Simulation summary

alpha-quartz SiO2 (P3221), Zr on Si's site next to Zr on Si's site, charge -1, spin 1/2, about C1 symmetry, nucleus: Zr with 4 O at 1.93 to 1.97 Å, part of the defect, 3.06 Å from the atom with the most spin; r2SCAN on HSE06 geometries (remark: a lower, rearranged state exists); net spin on the atom (in its Voronoi cell): 0.259 electrons
monoclinic HfO2 (P2_1/c, #14), complex formed by a nitrogen interstitial and tin at the hafnium position (N(i)–Sn(Hf)), charge 0, spin 1/2, about C1 symmetry, nucleus: N with 1 O at 1.32 Å, 1 Sn at 2.09 Å and 2 Hf at 2.25 to 2.41 Å, part of the defect and with the most spin; DD-PBE0 on HSE06 geometries; isotropic ¹⁴N hyperfine coupling a: 17.3 MHz; axial ¹⁴N hyperfine coupling b (A∥ = a + 2b): 28.7 MHz; net spin on the atom (in its Voronoi cell): 0.535 electrons
TiAlN2 (I4_1/amd, #141), interstitial iodine diffusion, in its equilibrium configuration I kicks out a host N atom and occupies its site; DFT (r2SCAN) (remark: not checked against measurements; the small cell strains the interstitial, raising its energy; the small cell strains the saddle, raising its energy; a lower path may have been missed; reaching this path from the most stable site may cost more; by separate channels that join only at a higher energy); migration barrier for diffusion within the (001) plane (without zero-point energy): 4.01 eV; migration barrier for diffusion within the (001) plane (with zero-point energy): 4.00 eV
adsorbed SiHI2 on NiSi(111) (mixed Ni/Si termination, Ni precoverage 7.8 nm⁻²), cell cross-section 1.16 nm^2; rev-vdW-DF2 (remark: this method missed its lab check on clean surfaces; an adsorbate has partly split; an adsorbed state may be short-lived); formation energy (against HI(g), SiH4(g) and H2(g)): -4.21 eV
cassiterite (SnO2), cadmium at the tin position (CdSn), charge -1, spin 1/2, about C2h symmetry, nucleus: Cd with 6 O at 2.15 to 2.23 Å, part of the defect, 2.15 Å from the atom with the most spin; DD-PBE0 on HSE06 geometries (remark: the isotropic part lacks core polarization); isotropic ¹¹¹Cd hyperfine coupling a: 431 MHz; axial ¹¹¹Cd hyperfine coupling b (A∥ = a + 2b): -66.0 MHz
rutile TiO2 (P42/mnm), Mg on Ti's site next to interstitial H, charge 0, spin 1/2, about C1 symmetry, nucleus: H with 1 O at 0.98 Å and 1 Ti at 2.37 Å, part of the defect, 3.3 Å from the atom with the most spin; hybrid DFT (HSE06) (remark: this charge is never the stable one); isotropic ¹H hyperfine coupling a: 0.05 MHz; axial ¹H hyperfine coupling b (A∥ = a + 2b): 1.87 MHz; net spin on the atom (in its Voronoi cell): 0.000 electrons
NH2NH adsorbed on Ir(211) already carrying 12.8 F adatoms per square nanometre, cell cross-section 1.09 nm^2; rev-vdW-DF2; net Bader charge on the adsorbate: 0.71 e; work function change on adsorption: -0.58 eV; highest harmonic wavenumber of the adsorbate: 3387 cm-1
4H-SiC (P63mc), Mg on Si's site next to interstitial C, 4H polytype, charge +1, spin 1/2, on the quasi-cubic site of Si, about Cs symmetry, nucleus: Si with 4 C at 1.87 to 1.88 Å, 2.52 Å from the atom with the most spin, mean of 2 alike; r2SCAN on HSE06 geometries; net spin on the atom (in its Voronoi cell): 0.021 electrons
cleavage of the Hf–O bond of HfF3–OSi(OH)3, a molecular model of hafnium silicate, by HF together with H3O⁺ in water, 3 extra explicit H2O, [preassociated etchant] = 1 M, via initial coordination of the entering group to the metal; ωB97M-V/SMD//B3LYP-D4 (remark: this method missed its lab check; B3LYP-D4 and ωB97M-V disagree, so the saddle may be misplaced; the metal has fewer neighbors than in many solids, so may react far more easily than its film; the metal may hold too few waters; ωB97M-V's barriers on metals are below measured ones; forms with a further bridge, which can be much lower, were left out); Gibbs energy barrier at 25 °C (largest rise from the reactants or any minimum reached first): 26.1 kJ/mol; log10 of the Eyring rate per bond in s⁻¹ (25 °C, 1 mol/L of preassociated etchant): 8.2
ordered Ga0.875Al0.125As (F-43m, #216), iridium at the gallium position (IrGa), ordered-alloy cell, site 4a, As coordination number 4, mean interatomic distance to these As atoms 2.46 Å; hybrid DFT (HSE06) (remark: unreliable, as a larger cell changes the relaxation energy greatly); relaxation energy (electron capture at charge +1): 0.18 eV; mean phonon energy (electron capture at charge +1): 20 meV
Cl-precovered (10.3 atoms/nm²), Si-terminated C54-TiSi2(111) with adsorbed SiHI2, cell cross-section 1.36 nm^2; rev-vdW-DF2 (remark: the surface itself rearranges; the layer has a lower arrangement that the search missed; may include a further rebuilding of the surface); net Bader charge on the adsorbate: 0.06 e; work function change on adsorption: -0.06 eV; highest harmonic wavenumber of the adsorbate: 2145 cm-1
ScAl (Pm-3m, #221), indium at the scandium position (InSc); optB86b-vdW on r2SCAN geometries (remark: not checked against measurements); solution energy (against bulk In and bulk Sc): 1.33 eV
amorphous InGaZnO4 surface with 6.9 OH groups per nm², band of the bend of OH bonded to Ga (the higher in wavenumber of 2 such; one mode per cell) at the reacting site before the step O-H* + HfCl4 → O-HfCl3* + HCl, supercell cross-section 1.2 nm²; rev-vdW-DF2 (remark: not checked against measurements; one small patch, and a learned potential made the glass); infrared intensity (per cell, field normal to the surface): 11 km/mol
GaAs, complex formed by silicon at the gallium position and sulfur at the arsenic position (SiGa–SAs), charge 0, C3v symmetry, local vibrational mode: the 3rd highest of 3; HSE06 at r2SCAN's lattice (remark: may lie within the host's longitudinal optical band); harmonic wavenumber (64-site cell, one k-point): 307 cm-1
reaction Cu(P(CH3)3)(Cp)* → Cu(P(CH3)3)* + (Cp)* on Al/Cu-terminated θ-CuAl2(101); rev-vdW-DF2 (remark: this method puts whole depositions too far uphill; a bond is so stretched that an adsorbate may be little more than its pieces); reaction energy (each species adsorbed separately): -0.94 eV
MgO (Fm-3m), Li on Mg's site next to interstitial H, charge 0, atom: O with 1 H at 0.98 Å, 5 Mg at 2.14 to 2.24 Å and 1 Li at 2.48 Å, 1.0 Å from the defect; PBEsol ΔSCF on r2SCAN geometries (remark: such values missed their lab check); core-level O 1s binding-energy shift (relative to the perfect crystal): 2.38 eV
cleavage of the Sn–O bond by H3PO4 in water for the Sn(OH)-OSnOH cluster model of SnO, extra explicit waters: 3, etchant: 1 M, path: new group binds to the metal first; ωB97M-V/SMD//B3LYP-D4 (remark: this method missed its lab check; rough, as its top isn't a saddle; the metal has fewer neighbors than in many solids, so may react far more easily than its film; the metal may hold too few waters; ωB97M-V's barriers on metals are below measured ones; forms with a further bridge, which can be much lower, were left out); Gibbs energy barrier at 25 °C (largest rise from the reactants or any minimum reached first): 28.5 kJ/mol; log10 of the Eyring rate per bond in s⁻¹ (25 °C, 1 mol/L of etchant): 7.8
abstraction reaction SiCl(CH3)3 + OH → SiCl(CH2)(CH3)2 + H2O in the gas phase; transition-state theory with Eckart tunneling on PBE0-D3(BJ)//ωB97X-D3(BJ); log10 of the rate constant in cm³ molecule⁻¹ s⁻¹ (100 °C, high-pressure limit): -11.0; log10 of the rate constant in cm³ molecule⁻¹ s⁻¹ (200 °C, high-pressure limit): -11.3; log10 of the rate constant in cm³ molecule⁻¹ s⁻¹ (300 °C, high-pressure limit): -11.5; log10 of the rate constant in cm³ molecule⁻¹ s⁻¹ (400 °C, high-pressure limit): -11.5
amorphous ternary oxide containing indium and gallium in a mole ratio of 3 to 1, O atom (neighbours Ga at 1.78 Å (which has 3 O), In at 2.07 Å (6 O), In at 2.22 Å (6 O); H at 2.26 Å; 1.92 Å from the defect) at an O vacancy with one H 3.9 Å away (charge 0; as H on metal; the missing O was bonded to 1 In and 2 Ga; the metals nearest to the vacant site are Ga at 1.4 Å, In at 2.2 Å, In at 2.5 Å, In at 2.6 Å and In at 3.6 Å); DFT (r2SCAN) (remark: a learned potential made the glass; this form is never the stable one in HSE06); net s spin on the atom (in its PAW sphere): 0.004 electrons; net p spin on the atom (in its PAW sphere): 0.095 electrons
Si–N bond scission in aqueous Si(OH)3-NHSi(CH3)3, a molecular model of SiCN, by H2O with the aid of H3PO4, 3 additional explicit H₂O, etchant at 1 mol L⁻¹, associative reaction path; ωB97M-V/SMD//B3LYP-D4 (remark: this method missed its lab check; the change with temperature is unreliable; ωB97M-V's Si-N barriers are far below those from measured etch rates); Gibbs energy barrier at 80 °C (largest rise from the reactants or any minimum reached first): 41.4 kJ/mol; log10 of the Eyring rate per bond in s⁻¹ (80 °C, 1 mol/L of etchant): 6.7; Gibbs energy barrier at 160 °C (largest rise from the reactants or any minimum reached first): 59.2 kJ/mol; log10 of the Eyring rate per bond in s⁻¹ (160 °C, 1 mol/L of etchant): 5.8
Ru (P6_3/mmc, #194), ordered substitutional alloy with Os occupying 1/16 of the Ru sites, neutral Ru15Os supercell, space group P-6m2, uniaxial tension along [0001], all other stress components relaxed; DFT (r2SCAN); true tensile stress (at 1% tensile strain): 5.84 GPa; true tensile stress (at 2.5% tensile strain): 14.1 GPa; true tensile stress (at 5% tensile strain): 26.5 GPa; true tensile stress (at 7.5% tensile strain): 37.1 GPa; true tensile stress (at 8.8% tensile strain): 41.4 GPa; true tensile stress (at 10% tensile strain): 44.5 GPa
Si (Fd-3m, #227), interstitial germanium atom at a pure-edge Lomer dislocation, Burgers vector 1/2⟨110⟩, line along ⟨110⟩, glide plane (001), core structure: 5/7 ring, one defect per 15.4 Å of line; HSE06 on r2SCAN geometries (remark: the same calculation in r2SCAN missed its lab check; the crystal between the cell's cores is strongly sheared); binding energy to the dislocation (positive if they attract, Fermi level at mid-gap, charge 0 at the core and +2 in the bulk): 2.39 eV; binding energy to the dislocation (positive if they attract, charge 0): 2.49 eV; binding energy to the dislocation (positive if they attract, charge -1): 2.91 eV
Si dangling bond (backed by three O) with added S near the interface of SiO2 on Si0.75Ge0.25(110) strained to Si, in the amorphous SiO2, 4.3 Å away from interface 2; DFT (r2SCAN) (remark: one site in one model; shallow levels aren't counted; a lower structure may be missing); stable charge with the Fermi level at the VBM of Si0.75Ge0.25: 0.00 e; stable charge with the Fermi level at the CBM of Si0.75Ge0.25: -1 e
interstitial H in amorphous In-Sc oxide (In:Sc = 5:1), charge +1, as a hydroxyl whose O is bonded to Sc at 2.17 Å, In at 2.22 Å, In at 2.35 Å, with the next O 1.71 Å from H; DFT (r2SCAN) (remark: a learned potential made the glass; this method's wavenumbers just missed their lab check); harmonic O-H stretch wavenumber: 3081 cm-1; O-H bond length: 0.996 Å; Bader charge of H: 0.59 e
solid C20H44Cl2N4Si2 (SMILES CC(C)(C)N1CCN(C(C)(C)C)[Si]1(Cl)[Si]1(Cl)N(C(C)(C)C)CCN1C(C)(C)C), molecular solid, P21/c, 4 f.u. per primitive cell; r2SCAN+rVV10//rev-vdW-DF2 (remark: the same calculation in rev-vdW-DF2 missed its lab check on differences between like compounds); static sublimation energy (no vibrations): 147.3 kJ/mol; sublimation enthalpy at 298 K (estimated as the static energy minus 2RT): 142.4 kJ/mol
amorphous In-Zn oxide (In:Zn = 1:5), Zn atom (bonded to 4 O; 1.92 Å from the defect) at an O vacancy (charge 0; the missing O was bonded to 2 In and 2 Zn; nearest metals In at 1.7 Å, Zn at 1.9 Å, Zn at 2.1 Å, In at 2.9 Å and Zn at 3.2 Å); DFT (r2SCAN) (remark: not checked against measurements; a learned potential made the glass; it may ionize in a larger cell; with the core hole its sign may differ); initial-state Zn 1s binding-energy shift (relative to its element's mean in the defect-free film): 0.24 eV; initial-state Zn 1s binding-energy shift (relative to the same atom without the defect): 0.39 eV
beta-Si3N4 (0001) surface, 6.0 NH2/nm² + 6.0 NH/nm², reaction N-H* + Co(iPr-amd)2 → N-Co(iPr-amd)* + HiPr-amd (first ligand exchange; iPr-amd = N,N'-diisopropylacetamidinato), periodic surface cell, 1.50 nm²; r2SCAN+rVV10; zero-point correction to the activation barrier (from the adsorbed state): -0.08 eV
amorphous In-Ga-Zn-O (In:Ga:Zn = 2:3:1), O atom (bonded to 3 In and 1 Zn; to 2 In and 1 Zn without the defect; 3.21 Å from the defect) at an O vacancy (charge +2; the missing O was bonded to 2 In and 2 Zn; nearest metals In at 1.8 Å, Zn at 2.0 Å, Zn at 2.3 Å, In at 3.0 Å and Ga at 3.3 Å); DFT (r2SCAN) (remark: not checked against measurements; a learned potential made the glass; without the cell's charged background, about 0.2 eV higher per unit of positive charge; with the core hole its sign may differ); initial-state O 1s binding-energy shift (relative to its element's mean in the defect-free film): 0.17 eV; initial-state O 1s binding-energy shift (relative to the same atom without the defect): -0.15 eV
stibnite Sb2S3, iodine at the sulfur position (IS), Wyckoff position 4c, coordinated by 3 Sb at an average distance of 2.63 Å; r2SCAN+rVV10; distance from the I atom to its nearest neighbour, Sb (charge +1): 3.07 Å; displacement of the I atom from the lattice site (charge +1): 0.34 Å; distance from the I atom to its nearest neighbour, Sb (charge -1): 3.07 Å; displacement of the I atom from the lattice site (charge -1): 0.32 Å
adsorbate-free Ge(100) with tilted dimers in a p(2×2) arrangement, band of the umbrella of CH3 bonded to Si (3 modes per cell) at the reacting site after the step SiMe3(NMe2) → SiMe3* + NMe2*, supercell cross-section 1.3 nm²; rev-vdW-DF2 (remark: not checked against measurements; the product may have lower forms); infrared intensity (per cell, field normal to the surface): 6.7 km/mol
GaAlAs2 (P-4m2) with Be on 6.25% of the Al sites (6.8×10²⁰ cm⁻³), ordered alloy, periodic array of neutral dopants, at the undoped r2SCAN lattice, no spin-orbit coupling; TASK on r2SCAN geometries (remark: not checked against measurements); dopant scattering potential for holes (rms matrix element times cell volume, between states 0.55 Å⁻¹ apart and 0.21 eV from the band edge): 9 eV Å³
beta-Ga2O3 (C2/m, #12), complex formed by titanium at the gallium position and calcium at the gallium position (TiGa–CaGa), energetically preferred configuration in each charge state; DD-r2SCAN (remark: not checked against measurements); relaxation volume (charge 0): 13.4 Å³; slope of the formation energy with tensile biaxial strain in the (001) plane (charge 0): -263 meV/%; slope of the formation energy with tensile strain under uniaxial stress along [100] (charge 0): -57 meV/%